DFT results

With DFT-LDA, we obtain for MgSe2 (Pnnm) a calculated minimum direct energy gap of 1.077 eV. With r2SCAN+rVV10, we obtain for BiYSr2O2Te3 (Cm) (remark: doubtful: it includes the strain energy of another functional's geometry) a formation energy per atom of -2.04 eV atom⁻¹. Calculations on a free-standing 2D crystal of CdBr2 with r2SCAN meta-GGA (remark: without LO-TO splitting) yield an ω_max(Γ) of 181 cm⁻¹. Calculations on Ga2CaTe4 (Cccm) with DFT (PBEsol) yield a formation energy per atom of -0.66 eV atom⁻¹. Calculations on HfSTe (P2/m) with r2SCAN+rVV10 yield a mass density of 7.007 g cm⁻³, an average nearest-neighbour interatomic distance of 2.650 angstrom, a unit cell dimension a of 6.524 angstrom, a lattice constant b of 3.769 angstrom, a lattice constant c of 6.561 angstrom and a ∠(a, c) of the conventional cell of 96.52 degrees. With r2SCAN meta-GGA, we obtain for Lu2MgSiO6 (R-3) a bulk modulus K of 167 GPa. With PET-OMat-S (machine-learned potential), we obtain for AgIr (Pm-3m) a cell volume per atom of 16.0 A^3/atom. Calculations on KH2I (P21/m) with rev-vdW-DF2 yield a mass density of 2.276 g cm⁻³, an average nearest-neighbour interatomic distance of 1.991 angstrom, a unit cell dimension a of 4.881 angstrom and a lattice constant b of 4.911 angstrom. With DFT (PBEsol), we obtain for Ir2MnSi (Fm-3m) a net magnetic moment μ of 1.24 μB per atom. With PET-OMAD-S (machine-learned potential), we obtain for InScZnO4 (R3m) (+1% biaxial strain in the (0001) plane) a cell volume per atom of 12.7 A^3/atom. With HISS, we obtain for C4F6 (R-3m) (+3% equibiaxial strain in (0001), other strain components zero) a calculated bandgap of 8.55 eV. With PET-OMat-S (machine-learned potential), we obtain for antifluorite IrK2Br6 a bulk modulus K of 12 GPa. With HSE06 hybrid DFT, we obtain for AgCu (P4/mmm) (+2% uniaxial strain along [100], other dimensions held) a calculated bandgap of 0.00 eV. With SOGGA, we obtain for Hf4Ag3PdCu4 (Cmmm) (remark: doubtful: it includes the strain energy of another functional's geometry) an energy relative to the I4mm ordering of -0.454 meV per atom. Calculations on Ir3Ga (Fm-3m) with vdW-DF-cx yield a net magnetic moment μ of 0.01 μB per atom. Calculations on Nb2La2SiO9 (C2/m) with HSE06 hybrid DFT yield a calculated minimum direct energy gap of 1.146 eV.